First-principles data

Crystal  Symmetry  System  Functional  Remark  Result  lab value
SrGa5Si  P4/mmm, no. 123  -  DFT-r2SCAN  -  formation energy 0.02 eV/atom  -
Po2Te3  C2/m, no. 12  -  r2SCAN+rVV10  -  shear modulus G 11 GPa; Young's modulus (Y) 32 GPa  -
Mn2CoAl3  P4/mmm  -  DFT-r2SCAN  -  formation energy -0.38 eV/atom  -
NaAgSbAs  Pna21  temperature: 900, bands: hse06, carriers: electrons, doping: 19  phonons at Γ and the response to a field (r2SCAN)  -  AMSET input static dielectric constant ε0 17.2; ħω_po 13 meV  -
ordered K0.5Li0.5C (100)  Pnma, no. 62  -  r2SCAN+rVV10  perhaps lowered by a distortion  surface energy γ 0.44 J/m2  -
SiO2  Ia-3, no. 206  -  DFT-HSE06  -  theoretical electronic band gap 7.76 eV  SiO2 (amorphous): band gap 8.9 eV (approximate)
LiCaMgAsTe  P3m1, no. 156  -  TASK  -  theoretical Eg,dir^TASK − Eg,fund^TASK 0.67 eV  -
Sr3RuO5  P4/mmm, no. 123  -  DFT-r2SCAN  -  ρ 5.58 g/cc; energy relative to the most stable decomposition products 20 meV per atom; cohesive energy (E_coh) 5.35 eV/atom; DOS at EF 0.23 per eV per atom  -
Cu3In  Fm-3m, no. 225  -  DFT (LDA)  -  V/N 13.1 Å³ per atom  -
Ba6LaY(BO3)6  R-3  -  DFT-r2SCAN  -  shear modulus G 35 GPa; Young's modulus (Y) 89 GPa  -
BaAg2  P6/mmm, no. 191  -  r2SCAN, from the optical spectrum  -  free-carrier plasma energy 4.07 eV  -
tetragonal PdO  -  -  DFT-r2SCAN  -  theoretical electronic band gap 0.00 eV  band gap 1.0 eV
ordered Hf0.75Zr0.25O2  P1, no. 1  -  DFT-r2SCAN  -  magnetic moment per atom 0.00 μ_B/atom  -
GaTiTaO6  P42nm  -  DFT-r2SCAN  -  magnetic moment per atom 0.00 μ_B/atom  -
CsCl3  P6_3/mmc, no. 194  -  HSE06+D3  -  formation energy -1.19 eV/atom  -
Li3Ti4Ir4CuSi4  P-43m, no. 215  -  DFT-r2SCAN  -  formation energy -0.84 eV/atom  -
Sc3Al8Ge  Pmmm, no. 47  -  DFT-r2SCAN  -  r2SCAN resistivity of a square wire of width 8 nm at 300 K 29.2 μΩ cm  -
WO3  P21/c  temperature: 300  derived from AMSET without the carriers' screening of phonons (r2SCAN's bands fitted to HSE06's, with spin-orbit coupling), and from the phonons' Boltzmann equation (r2SCAN+U)  -  dimensionless figure of merit at 900 K, optimised over electron concentration, with the phonon thermal conductivity scaled from 300 K 0.19  -
TlSnAs2  R-3m, no. 166  -  DFT-r2SCAN  -  compression modulus 58 GPa  -
MnCu3  Pm-3m, no. 221  -  DFT-r2SCAN  -  magnetic moment per atom 0.00 μ_B/atom  -
KNa4LiAlAs3  P-1  -  DFT-r2SCAN  -  energy relative to the most stable decomposition products 50 meV per atom  -
double perovskite Pr2CoTiO6  -  -  r2SCAN+U  -  shear modulus G 75 GPa; Young's modulus (Y) 196 GPa  -
Na4Ag3Al10Si4  I4/mmm, no. 139  -  DFT-r2SCAN  -  V/N 19.7 Å³ per atom  -
AlB2-type VB2  P6/mmm, no. 191  spin-orbit: if heavy  linear response in r2SCAN  -  EPC constant λ 0.32  -